Computed values

HSE06 on r2SCAN geometries predicts that an O atom (bonded to 3 In and 1 Zn; 3.79 Å from the defect) at an O vacancy (charge 0; the missing O was bonded to 1 In and 3 Zn; nearest metals Zn at 1.4 Å, Zn at 1.8 Å, Zn at 1.9 Å, In at 2.3 Å and Zn at 3.0 Å) in amorphous In-Zn oxide (In:Zn = 1:1) (remark: such values missed their lab check; a learned potential made the glass) has a ¹⁷O NMR quadrupolar coupling parameter C_Q of 1.75 MHz.

LAK on r2SCAN geometries predicts that an O atom (bonded to 1 Ga and 2 Zn at 1.85 to 1.94 Å) in amorphous In-Ga-Zn-O (In:Ga:Zn = 1:3:2) (non-defective cell, melt-quench realization 3) (remark: such values missed their lab check; a learned potential made the glass) has a ¹⁷O NMR quadrupolar coupling parameter C_Q of 4.78 MHz.

r2SCAN gives an O atom (bonded to 3 In and 1 Zn; 2.84 Å from the defect) at an O vacancy holding two H (charge 0; as two H on metals; the missing O was bonded to 3 In and 1 Ga; nearest metals Ga at 1.8 Å, In at 2.3 Å, In at 2.7 Å, In at 2.7 Å and In at 3.4 Å) in amorphous In-Ga-Zn-O (In:Ga:Zn = 3:1:1) (remark: such values missed their lab check; a learned potential made the glass; the sign means little, as η is near 1) a ¹⁷O NMR quadrupolar coupling parameter C_Q of 1.94 MHz and a quadrupolar asymmetry of 0.93.

HSE06 on r2SCAN geometries predicts that an O atom (bonded to 2 In and 1 Ga; 3.29 Å from the defect) at an O vacancy holding two H (charge +2; as one H on metal and a hydroxyl; the missing O was bonded to 2 In and 1 Ga; nearest metals Ga at 1.9 Å, In at 2.3 Å, In at 2.3 Å, Ga at 3.6 Å and In at 3.7 Å) in indium gallium oxide (amorphous, 1 In per 1 Ga) (remark: such values missed their lab check; a learned potential made the glass) has a ¹⁷O NMR quadrupolar coupling parameter C_Q of 4.07 MHz.